DFT results

Calculations on the gas-phase reaction HfCp2Me2 + H2O → HfCpMe2(OH) + CpH with transition-state theory on CCSD(T)//PBE0-D3(BJ) (remark: not checked against measurements; the barrier from the reactants' complex may be much higher) yield a lg(k′/s⁻¹) at 200 °C and 100 Pa coreactant partial pressure, pseudo-first-order of -8.0, a lg(k′/s⁻¹) at 300 °C and 100 Pa coreactant partial pressure, pseudo-first-order of -6.1 and a lg(k′/s⁻¹) at 400 °C and 100 Pa coreactant partial pressure, pseudo-first-order of -4.7.
Calculations on the gas-phase reaction Ga(OEt)3 + H2S → Ga(OEt)2(SH) + EtOH with transition-state theory on CCSD(T)//PBE0-D3(BJ) (remark: not checked against measurements; the reactants first form a complex; the barrier from the reactants' complex may be much higher) yield a lg(k′/s⁻¹) at 200 °C and 100 Pa coreactant partial pressure, pseudo-first-order of 3.8, a lg(k′/s⁻¹) at 300 °C and 100 Pa coreactant partial pressure, pseudo-first-order of 3.5 and a lg(k′/s⁻¹) at 400 °C and 100 Pa coreactant partial pressure, pseudo-first-order of 3.3.
Calculations on the gas-phase reaction TeBr2 + H2O → TeBr(OH) + HBr with transition-state theory on PBE0-D3(BJ) (remark: not checked against measurements; the saddle lies below the separated products; the barrier from the reactants' complex may be much higher) yield a lg(k′/s⁻¹) at 200 °C and 100 Pa coreactant partial pressure, pseudo-first-order of -4.8, a lg(k′/s⁻¹) at 300 °C and 100 Pa coreactant partial pressure, pseudo-first-order of -3.5 and a lg(k′/s⁻¹) at 400 °C and 100 Pa coreactant partial pressure, pseudo-first-order of -2.6.
With transition-state theory on CCSD(T)//PBE0-D3(BJ), we obtain for the gas-phase reaction Bi(NEtMe)3 + NH3 → Bi(NH2)(NEtMe)2 + HNEtMe (remark: not checked against measurements; the barrier from the reactants' complex may be much higher) a lg(k′/s⁻¹) at 200 °C and 100 Pa coreactant partial pressure, pseudo-first-order of -4.8, a lg(k′/s⁻¹) at 300 °C and 100 Pa coreactant partial pressure, pseudo-first-order of -3.6 and a lg(k′/s⁻¹) at 400 °C and 100 Pa coreactant partial pressure, pseudo-first-order of -2.6.
Calculations on the gas-phase reaction Sn(NMe2)4 + HF → SnF(NMe2)3 + HNMe2 with transition-state theory on ωB97M(2)//PBE0-D3(BJ) (remark: not checked against measurements; the reactants first form a complex; the barrier from the reactants' complex may be much higher; at the collision or kT/h limit) yield a lg(k′/s⁻¹) at 400 °C and 100 Pa coreactant partial pressure, pseudo-first-order of 6.9.
Calculations on the gas-phase reaction SiMe4 + H2S → SiMe3(SH) + CH4 with transition-state theory on ωB97M(2)//PBE0-D3(BJ) (remark: not checked against measurements; the barrier from the reactants' complex may be much higher) yield a lg(k′/s⁻¹) at 200 °C and 100 Pa coreactant partial pressure, pseudo-first-order of -21.9, a lg(k′/s⁻¹) at 300 °C and 100 Pa coreactant partial pressure, pseudo-first-order of -17.5 and a lg(k′/s⁻¹) at 400 °C and 100 Pa coreactant partial pressure, pseudo-first-order of -14.4.
With transition-state theory on r2SCAN-D4//PBE0-D3(BJ), we obtain for the gas-phase reaction AuMe3(PMe3) + NH3 → AuMe2(NH2)(PMe3) + CH4 (remark: not checked against measurements; the barrier from the reactants' complex may be much higher) a lg(k′/s⁻¹) at 200 °C and 100 Pa coreactant partial pressure, pseudo-first-order of -15.6, a lg(k′/s⁻¹) at 300 °C and 100 Pa coreactant partial pressure, pseudo-first-order of -12.4 and a lg(k′/s⁻¹) at 400 °C and 100 Pa coreactant partial pressure, pseudo-first-order of -10.1.
With transition-state theory on ωB97M(2)//PBE0-D3(BJ), we obtain for the gas-phase reaction Ru(EtCp)2 + H2 → Ru(EtCp)H + EtCpH (remark: not checked against measurements; the saddle lies below the separated products; far from the other functionals; oxidative addition wasn't searched) a lg(k′/s⁻¹) at 200 °C and 100 Pa coreactant partial pressure, pseudo-first-order of -31.0, a lg(k′/s⁻¹) at 300 °C and 100 Pa coreactant partial pressure, pseudo-first-order of -23.6 and a lg(k′/s⁻¹) at 400 °C and 100 Pa coreactant partial pressure, pseudo-first-order of -18.4.
Calculations on the gas-phase reaction La(iPrCp)3 + NH3 → La(iPrCp)2(NH2) + iPrCpH with transition-state theory on ωB97M-V//PBE0-D3(BJ) (remark: not checked against measurements; the saddle lies below the separated products; the barrier from the reactants' complex may be much higher) yield a lg(k′/s⁻¹) at 200 °C and 100 Pa coreactant partial pressure, pseudo-first-order of -8.5, a lg(k′/s⁻¹) at 300 °C and 100 Pa coreactant partial pressure, pseudo-first-order of -6.6 and a lg(k′/s⁻¹) at 400 °C and 100 Pa coreactant partial pressure, pseudo-first-order of -5.2.
Calculations on the gas-phase reaction Ir(MeCp)(chd) + H2O → Ir(OH)(chd) + MeCpH (chd: 1,3-cyclohexadiene) with transition-state theory on ωB97M-V//PBE0-D3(BJ) (remark: not checked against measurements; the saddle lies below the separated products; the barrier from the reactants' complex may be much higher) yield a lg(k′/s⁻¹) at 200 °C and 100 Pa coreactant partial pressure, pseudo-first-order of -16.5, a lg(k′/s⁻¹) at 300 °C and 100 Pa coreactant partial pressure, pseudo-first-order of -13.3 and a lg(k′/s⁻¹) at 400 °C and 100 Pa coreactant partial pressure, pseudo-first-order of -11.0.
With transition-state theory on ωB97M(2)//ωB97M-V, we obtain for the gas-phase reaction TiEt4 + HF → TiEt3F + C2H6 (remark: not checked against measurements; the reactants first form a complex; the barrier from the reactants' complex may be much higher) a lg(k′/s⁻¹) at 200 °C and 100 Pa coreactant partial pressure, pseudo-first-order of 3.0, a lg(k′/s⁻¹) at 300 °C and 100 Pa coreactant partial pressure, pseudo-first-order of 2.8 and a lg(k′/s⁻¹) at 400 °C and 100 Pa coreactant partial pressure, pseudo-first-order of 2.7.
With transition-state theory on PBE0-D3(BJ), we obtain for the gas-phase reaction Ru(allyl)2(CO)2 + H2 → Ru(allyl)H(CO)2 + propene (remark: not checked against measurements; oxidative addition wasn't searched) a lg(k′/s⁻¹) at 200 °C and 100 Pa coreactant partial pressure, pseudo-first-order of -7.1, a lg(k′/s⁻¹) at 300 °C and 100 Pa coreactant partial pressure, pseudo-first-order of -5.1 and a lg(k′/s⁻¹) at 400 °C and 100 Pa coreactant partial pressure, pseudo-first-order of -3.7.
With transition-state theory on r2SCAN-D4//PBE0-D3(BJ), we obtain for the gas-phase reaction Rh(iPr-amd)(cod) + NH3 → Rh(NH2)(cod) + HiPr-amd (cod: 1,5-cyclooctadiene, iPr-amd: N,N'-diisopropylacetamidinato) (remark: not checked against measurements; the saddle lies below the separated products; the barrier from the reactants' complex may be much higher) a lg(k′/s⁻¹) at 200 °C and 100 Pa coreactant partial pressure, pseudo-first-order of -4.5, a lg(k′/s⁻¹) at 300 °C and 100 Pa coreactant partial pressure, pseudo-first-order of -1.9 and a lg(k′/s⁻¹) at 400 °C and 100 Pa coreactant partial pressure, pseudo-first-order of -0.1.
Calculations on the gas-phase reaction NiI2 + H2 → NiHI + HI with transition-state theory on CCSD(T)//PBE0-D3(BJ) (remark: not checked against measurements; the saddle lies below the separated products; the program warned about an electronic state; a large T1 diagnostic; oxidative addition wasn't searched) yield a lg(k′/s⁻¹) at 200 °C and 100 Pa coreactant partial pressure, pseudo-first-order of -6.3, a lg(k′/s⁻¹) at 300 °C and 100 Pa coreactant partial pressure, pseudo-first-order of -4.0 and a lg(k′/s⁻¹) at 400 °C and 100 Pa coreactant partial pressure, pseudo-first-order of -2.4.
With transition-state theory on r2SCAN-D4//PBE0-D3(BJ), we obtain for the gas-phase reaction Al(iBu)3 + H2O → Al(iBu)2(OH) + isobutane (remark: not checked against measurements; the reactants first form a complex; the barrier from the reactants' complex may be much higher) a lg(k′/s⁻¹) at 200 °C and 100 Pa coreactant partial pressure, pseudo-first-order of 5.6, a lg(k′/s⁻¹) at 300 °C and 100 Pa coreactant partial pressure, pseudo-first-order of 5.1 and a lg(k′/s⁻¹) at 400 °C and 100 Pa coreactant partial pressure, pseudo-first-order of 4.8.
Calculations on the gas-phase reaction IrCp(cod) + NH3 → Ir(NH2)(cod) + CpH (cod: 1,5-cyclooctadiene) with transition-state theory on ωB97M(2)//ωB97M-V (remark: not checked against measurements; the saddle lies below the separated products; a species has a lower, rearranged form; the barrier from the reactants' complex may be much higher) yield a lg(k′/s⁻¹) at 200 °C and 100 Pa coreactant partial pressure, pseudo-first-order of -18.8, a lg(k′/s⁻¹) at 300 °C and 100 Pa coreactant partial pressure, pseudo-first-order of -14.0 and a lg(k′/s⁻¹) at 400 °C and 100 Pa coreactant partial pressure, pseudo-first-order of -10.6.